HSE06 + SOC predicts that Ga0.125In0.875As/In0.9375Ga0.0625As0.75P0.25 on a (001) InAs0.625P0.375 substrate has a CBM of In0.9375Ga0.0625As0.75P0.25 relative to Ga0.125In0.875As of 0.111 eV, a VBM of Ga0.125In0.875As relative to In0.9375Ga0.0625As0.75P0.25 of 0.103 eV, a computed band gap E_g of Ga0.125In0.875As of 0.348 eV and a computed band gap E_g of In0.9375Ga0.0625As0.75P0.25 of 0.562 eV.
HSE06 + SOC gives Ga0.6875Al0.3125Sb/GaSb on a (110) GaSb substrate a CBM of GaSb relative to Ga0.6875Al0.3125Sb of -0.259 eV, a VBM of Ga0.6875Al0.3125Sb relative to GaSb of -0.131 eV, a computed band gap E_g of Ga0.6875Al0.3125Sb of 0.983 eV and a computed band gap E_g of GaSb of 0.593 eV.
r2SCAN+rVV10 predicts that R-3m Pt3Te4(0001) on I4/m Zr5Te4(100) has an ideal work of separation (W_sep) of 0.485 J/m^2, a shortest interfacial contact distance of 3.05 angstrom and a ΔΦ (Pt3Te4 relative to Zr5Te4) of 1.28 eV.
r2SCAN+rVV10 gives the Au(001)–Al2SiO5(101) interface an interfacial separation of 1.53 angstrom.
r2SCAN+rVV10 predicts that Pnma LaAsTe(100) on R-3 MgTiO3(0001), coincidence cell 2 has an ideal work of separation (W_sep) of 1.38 J/m^2, a shortest interfacial contact distance of 2.42 angstrom and an interface dipole of -0.0454 eV.
r2SCAN+rVV10 predicts that I4/mmm Pt2Si(101) on Fm-3m Rh(111) has an ideal work of separation (W_sep) of 3.28 J/m^2, a shortest interfacial contact distance of 2.47 angstrom and a ΔΦ (Pt2Si relative to Rh) of -0.0740 eV.
r2SCAN+rVV10 predicts that Fm-3m Au(110) on Pnma BaCu2Se2(101) (remark: this method failed a lab check: work of separation) has an ideal work of separation (W_sep) of 1.44 J/m^2.
r²SCAN gives Dy3Pd2Hg3 [P-62m] (remark: 4f moments left out) a magnetic moment per atom of 0.00 μB/atom.
r2SCAN+rVV10 gives Fm-3m NbN(100) on P63/mmc CuScO2(10-10) a shortest interfacial contact distance of 2.06 angstrom and an interface dipole of -0.620 eV.
HSE06 with r2SCAN's spin-orbit shift predicts that PbO on SnS2 (remark: unreliable, as it has next to no gap) has a computed band gap E_g of SnS2 of 2.46 eV and a computed band gap E_g of PbO of 3.56 eV.
r2SCAN+rVV10 predicts that 1L-GaSe/1L-SiH has an interlayer binding energy of 8.12 meV/Å², an interlayer spacing of 2.75 angstrom and an interface dipole of 0.00734 eV.
r2SCAN+rVV10 gives I4/mmm XeF2(101) on F-43m TiNiSn(110) an ideal work of separation (W_sep) of 4.00 J/m^2, a shortest interfacial contact distance of 1.89 angstrom and an interface dipole of 2.87 eV.
r2SCAN+rVV10 gives Fm-3m LaS(100) on I-42m Cu2WS4(001) (remark: this method failed a lab check: work of separation) an ideal work of separation (W_sep) of 0.823 J/m^2.
r2SCAN+rVV10 gives Pm-3m BaMoO3(111) on R-3m As(0001) an ideal work of separation (W_sep) of 1.82 J/m^2, a shortest interfacial contact distance of 2.50 angstrom and a ΔΦ (BaMoO3 relative to As) of -0.480 eV.
r2SCAN+rVV10 gives P-6m2 MoP(10-11) on P-4m2 CdZnTe2(100) [zincblende (110)] a shortest interfacial contact distance of 2.66 angstrom and an interface dipole of -0.619 eV.
r2SCAN+rVV10 predicts that Fm-3m Ag(111) on P3121 BaZnO2(0001) (remark: this method failed a lab check: work of separation) has an ideal work of separation (W_sep) of 1.17 J/m^2.
r2SCAN+rVV10 gives P4_2/mnm CoF2(100) on F-43m GaAs(110) an ideal work of separation (W_sep) of 0.797 J/m^2, a shortest interfacial contact distance of 1.91 angstrom and an interface dipole of 0.0602 eV.
r2SCAN+rVV10 predicts that Im-3m Li(100) on P6/mmm AlB2(0001), coincidence cell 4 has an ideal work of separation (W_sep) of 3.49 J/m^2, a shortest interfacial contact distance of 2.31 angstrom and a ΔΦ (Li relative to AlB2) of -2.93 eV.
r2SCAN+rVV10 gives Fm-3m Au(100) on P6_3/mmc CuScO2(10-10) (remark: this method failed a lab check: work of separation) an ideal work of separation (W_sep) of 0.958 J/m^2.
r2SCAN+rVV10 predicts that R-3m Al4C3(0001) on Fd-3m MgAl2O4(111) has an ideal work of separation (W_sep) of 2.01 J/m^2, a shortest interfacial contact distance of 1.90 angstrom and an interface dipole of 2.00 eV.
r2SCAN+rVV10 gives Fm-3m YP(100) on Fm-3m Cu(111), coincidence cell 4 an ideal work of separation (W_sep) of 1.92 J/m^2, a shortest interfacial contact distance of 2.29 angstrom and a ΔΦ (YP relative to Cu) of -0.946 eV.
r2SCAN+rVV10 with HSE06 band edges predicts that I41/amd CaCrO4(100) on I41/amd YVO4(100) has a VBM of CaCrO4 relative to YVO4 of -0.401 eV and a CBM of CaCrO4 relative to YVO4 of -1.30 eV.
r2SCAN+rVV10 with HSE06 band edges predicts that 1L-BiOI/1L-MoS2 has a CBM of BiOI relative to MoS2 of -0.611 eV.
r2SCAN+rVV10 predicts that Fm-3m Ca(111) on Fm-3m Be2C(111) (remark: this method failed a lab check: work of separation) has an ideal work of separation (W_sep) of 0.471 J/m^2.
r2SCAN+rVV10 gives P6_3/mmc BN(0001) on Fd-3m Ge(100), coincidence cell 2 an ideal work of separation (W_sep) of 0.245 J/m^2, a shortest interfacial contact distance of 3.28 angstrom and an interface dipole of -0.294 eV.
r2SCAN+rVV10 with HSE06 band edges predicts that R3c BiAlO3(11-20) with an Ima2 Ca2Ga2O5(010) overlayer has a VBM of Ca2Ga2O5 relative to BiAlO3 of 0.165 eV and a CBM of Ca2Ga2O5 relative to BiAlO3 of 0.490 eV.
r2SCAN+rVV10 with HSE06 band edges predicts that Fm-3m NbN(100)/Amm2 KNbO3(010) (remark: this method failed a lab check: a barrier's change between two metals on one substrate) has a barrier height Φ_Bn of -0.205 eV and a barrier height Φ_Bp of 3.50 eV.
r2SCAN+rVV10 with HSE06 band edges predicts that Fm-3m Au(111) on P212121 KAs(010), fit 2 (remark: this method failed a lab check: a barrier's change between two metals on one substrate) has a barrier height Φ_Bn of 1.13 eV and a barrier height Φ_Bp of 0.215 eV.
r2SCAN+rVV10 with HSE06 band edges gives I41/amd TaBO4(100) on I-42d CuInS2(101) a VBM of TaBO4 relative to CuInS2 of -3.03 eV and a CBM of TaBO4 relative to CuInS2 of 1.07 eV.
r2SCAN+rVV10 with HSE06 band edges predicts that ML PdS2/Cd(0001) (remark: this method failed a lab check: a barrier's change between two contacts, against spectra) has a barrier height Φ_Bn of 0.436 eV and a barrier height Φ_Bp of 1.80 eV.
r2SCAN+rVV10 with HSE06 band edges gives Pm-3m BaSnO3(100) with a Pnma CuSbS2(001) overlayer a VBM of CuSbS2 relative to BaSnO3 of 2.13 eV and a CBM of CuSbS2 relative to BaSnO3 of 1.19 eV.
r2SCAN+rVV10 gives I4/mmm Pa(101) on P6_3/mmc Pt2B(0001) an ideal work of separation (W_sep) of 4.42 J/m^2, a shortest interfacial contact distance of 2.88 angstrom and a ΔΦ (Pa relative to Pt2B) of -1.87 eV.